Calculated properties

Calculations on the etch step F2(g) → F (on a further Ge and a further Si) + F (on the site's own Si), with the surface's Ge-Si parted (the first reaction of F2 near the Si-Ge dimer bond of (*GeH)(*Si)2SiH) on Si0.5Ge0.5(100)-(2×1), with one H on each dimer atom (at a site with one Si that starts bonded to H at 1.49, Si at 2.35, Si at 2.36 and Ge at 2.46 Å, 1.22 nm² cell) with RPBE//r2SCAN+rVV10 (remark: not checked against measurements; one random arrangement of the alloy) yield a reaction energy ΔE_r (product relative to isolated reactants) of -5.14 eV.
With rev-vdW-DF2 on r2SCAN+rVV10 geometries, we obtain for the reaction Si-O + HCl → Si-Cl + H-O of one molecule with one Si-O bond in amorphous Si4O5N2 network (site selected as typical, Si–O distance 1.62 Å, first shell of 3 O and 1 N for the attacked Si and 2 Si for the leaving O, Si–O–Si = 124°) (remark: the same calculation in r2SCAN+rVV10 missed its lab check on reaction energies; a learned potential made the glass; the attacked bond doesn't fully break) an overall reaction energy from the free gas molecule and guest-free glass to the product (negative if downhill) of 1.49 eV.
With optB88-vdW//rev-vdW-DF2, we obtain for the reaction cyclo[CH2CH2CHCHCH]* → CpH* + H* on Ir(100) (remark: not checked against measurements) a ΔE_rxn (species adsorbed separately) of -0.76 eV.
With RPBE//rev-vdW-DF2, we obtain for Al(C2H5)3Cl(ads) → Al(C2H5)2Cl(ads) + C2H5(ads) on mixed-terminated (Al/Ru) RuAl(110) (remark: this method puts whole depositions too far uphill; a bond is so stretched that an adsorbate may be little more than its pieces) a ΔE_rxn (species adsorbed separately) of -0.98 eV.
With optB88-vdW//rev-vdW-DF2, we obtain for the reaction Ni(CH3CH(CH2)CH3)(tmeda)Cl* → Ni(CH3C(CH2)CH3)(tmeda)Cl* + H* on Al-terminated Ni2Al3(10-11) (tmeda: tetramethylethylenediamine) (remark: this method puts whole depositions too far uphill; a pose with a barely broken bond is lower) a ΔE_rxn (species adsorbed separately) of -0.16 eV.
Calculations on the etch step (*Ge)Ge(OH)3 + H2O(g) → *GeH + Ge(OH)4(g) (H2O breaking the last Ge-Ge back bond; once the site has reacted with 2 H2O) on (111) surface of germanium with every outermost atom terminated by a single hydrogen atom (lateral cell size: 1.25 nm²) with r2SCAN+rVV10 (remark: not checked against measurements; may include the relief of strain in an etched pit) yield a ΔE_rxn with reactants and products at infinite separation of 0.01 eV, a final-state energy relative to the separated reactants (products still adsorbed) of -0.41 eV and a desorption energy of the gas-phase product of 0.42 eV.
With PBE0-D3(BJ) on r2SCAN+rVV10 geometries, we obtain for the reaction Sn-O + HBr → Sn-Br + H-O of one molecule with one Sn-O bond in amorphous SnO2 network (one scissile bond of 1.93 Å selected for a low-lying transition state, with 5 O around the target Sn and 2 Sn around the leaving O, whose other bond is at 128° to it) (remark: the same calculation in r2SCAN+rVV10 missed its lab check on reaction energies; a learned potential made the glass; the search is unsure in glasses with a metal; the molecule falls apart with no barrier; the attacked bond doesn't fully break) an overall reaction energy from the free gas molecule and guest-free glass to the product (negative if downhill) of -0.02 eV.
With optB88-vdW//rev-vdW-DF2, we obtain for the reaction cyclo[CCH2CHCHCCH2CHCH]* + O* → cyclo[CCH2CHCHCCHCHCH]* + OH* on Rh(100) (remark: not checked against measurements) a ΔE_rxn (species adsorbed separately) of -0.11 eV.
Calculations on the reaction Br* + H* → HBr(g) (recombinative desorption) at an adatom and the nearest rest atom (Ge-Br and Sn-H) on otherwise adsorbate-free Ge(111)-2×2 with adatoms (1.66 nm² simulation cell) with RPBE//r2SCAN+rVV10 (remark: not checked against measurements) yield an E_rxn to fully separated products of 0.72 eV, a ΔE_rxn (adsorbed products, before desorption) of 0.71 eV and an E_des of the gaseous product of 0.01 eV.
Calculations on scission of surface-bound COH into surface-bound OH and a carbon adatom on the Al/Co termination of CoAl(110) with optB88-vdW//rev-vdW-DF2 (remark: not checked against measurements) yield a ΔE_rxn (species adsorbed separately) of -0.45 eV.
Calculations on the reaction RhCl(CO)* → RhCl* + CO* on Si-terminated MnP-type RhSi(011) (axes b < a < c) precovered with 3.8 Cl per nm² (periodic surface cell of 1.58 square nanometres) with optB88-vdW//rev-vdW-DF2 (remark: this method puts whole depositions too far uphill) yield a ΔE_rxn (species adsorbed separately) of 0.32 eV.
With RPBE//r2SCAN+rVV10, we obtain for the ligand transfer F* + SOCl2 → Cl* + SOFCl, which hands Cl to a top Zr atom (originally bonded to 5 F and 3 O) on fluorinated monoclinic ZrO2(-111), with 18.0 F per nm² (1.33 nm² cell) (remark: not checked against measurements; other bonds change too; the ligand ends on another atom; the starting site has a lower form; the surface is metastable, as it has a lower form) a ΔE (separated reactants → separated products) of 0.61 eV.